DFT results

ramsdellite TiO2 (Pnma) ((100) plane strained biaxially by +1.2%) was studied in r²SCAN+D3(BJ), where its mean clamped-ion dielectric constant equals 5.714 and its polarization-averaged long-wavelength refractive index equals 2.390. Measurements on unstrained TiO2 (anatase, I41/amd) find a refractive index of 2.55 (in air). Measurements on unstrained TiO2 (rutile, P42/mnm) find an electronic permittivity of 7.37 (weighted mean over directions).
CdCu2O4 (I4_1/amd) was studied in PBEsol, where its volume equals 12.2 Å³ per atom.
As2STeSe (P2/m) (with the lattice vectors of Sb2STeSe) was studied in r²SCAN+rVV10, where its min. optical phonon freq. at Γ (imag. as negative) equals -162.7 1/cm.
MgVO3 (Cmcm) (-0.8% biaxial strain in the (100) plane) was studied in HSE06, where its computed band gap equals 4.06 eV.
Within PBEsol, WMo2Si6 (C222) is found to have a min. optical phonon freq. at Γ (imag. as negative) of 169.8 1/cm.
Within r²SCAN, Al2GaIrSc3Ge2 (Amm2) is found to have a formation energy of -0.94 eV/atom.
AlRb2H5 (P4/mmm) was studied in PBEsol (remark: without LO-TO splitting), where its highest Γ-point phonon frequency equals 1464 1/cm.
La2PTe (R-3m) was studied in LDA, where its formation energy equals -1.68 eV/atom.
Within PBEsol, LiKS (P-6m2) is found to have an isotropic shear modulus μ (Hill approximation) of 18.64 GPa, an E_VRH of 45.93 GPa, a C11 of 67.27 GPa, a C12 of 21.66 GPa and a C13 of 9.09 GPa.
Within r²SCAN, Pd4Cr (I4/m) (remark: not the ground state) is found to have a net spin moment of 0.70 μ_B/atom.
Zn3ZrTi2 (P4/mmm) was studied in r²SCAN, where its crystal density equals 6.533 g/cm3, its mean nearest-neighbor separation equals 2.729 angstrom, its lattice constant a equals 3.184 angstrom, its c-axis lattice parameter equals 9.604 angstrom and its avg. NN distance at the Zr site (12 neighbors) equals 2.984 angstrom.
Within HISS, ordered Ba0.75Ca0.25Si2 (R32) is found to have a bulk modulus of 63 GPa.
Al4N2PAs (Pm) was studied in r²SCAN, where its crystal density equals 3.249 g/cm3, its mean nearest-neighbor separation equals 2.033 angstrom, its lattice constant a equals 5.823 angstrom, its lattice constant b equals 3.496 angstrom, its c-axis lattice parameter equals 6.071 angstrom and its lattice angle β of the conventional cell equals 90.01 °.
HfZn6O8 (Fm-3m) was studied in r²SCAN+D3(BJ), where its CBM effective mass equals 0.24 mₑ.
Within PET-MAD-S 1.6 (machine-learned potential), BaCuBiSe3 (P21/m) is found to have a bulk modulus of 40 GPa.
Within HSE06, La3Y3InGa2Ge3 (C2) (-1.5% biaxial strain in the (001) plane) is found to have an electronic DOS in a window of about ±0.4 eV centered on the Fermi energy of 0.556 states/eV per atom, a strain energy Es of 5.681 meV atom⁻¹ and a mean in-plane stress σ∥ (positive = tensile) of -2.408 GPa.
BiBaO2I (I4mm) was studied in r²SCAN, where its lattice constant a equals 4.136 angstrom, its c-axis lattice parameter equals 14.47 angstrom, its crystal density equals 6.777 g/cm3, its mean nearest-neighbor separation equals 2.611 angstrom, its minimum first-shell coordination distance d_min of Bi equals 2.267 angstrom and its longest Bi–neighbour distance in the first coordination sphere equals 2.267 angstrom.
spinel In2CdO4 ((110) plane strained biaxially by +2%) was studied in r²SCAN, where its min. optical phonon freq. at Γ (imag. as negative) equals 82.25 1/cm, its mean clamped-ion dielectric constant equals 4.458 and its polarization-averaged long-wavelength refractive index equals 2.111.
PtIrGeSi (Pmn2_1) was studied in r²SCAN, where its crystal density equals 13.29 g/cm3, its mean nearest-neighbor separation equals 2.435 angstrom, its lattice constant a equals 3.603 angstrom, its lattice constant b equals 5.522 angstrom, its c-axis lattice parameter equals 6.128 angstrom and its avg. NN distance at the Pt site (10 neighbors) equals 2.693 angstrom.
Within HSE06, PtCo3N (Pm-3m) ((001) plane strained biaxially by +2%, remaining dimensions unchanged) is found to have a computed band gap of 0.00 eV.
BaScIn2 (P4/mmm) was studied in PBEsol (remark: without LO-TO splitting), where its highest Γ-point phonon frequency equals 165 1/cm.
ordered Rb0.5Na0.5Mg0.75Zn0.25As (Fmm2) was studied in vdW-DF2 (remark: doubtful: the gap is so narrow that the bands may be inverted), where its hole effective mass (harmonic mean over directions) equals 0.570 mₑ.
Within PET-MAD-S 1.6 (machine-learned potential), AuCsC2 (P4_2/mmc) is found to have a C11 of 180.3 GPa, a C12 of 0.87 GPa, a C13 of 8.07 GPa, a C33 of 16.98 GPa and a C44 of -0.38 GPa.
ordered CaCuAs0.5Sb0.5 (P-6m2) ((10-10) plane strained biaxially by -2.4%) was studied in r²SCAN+SOC, where its computed band gap equals 0.00 eV.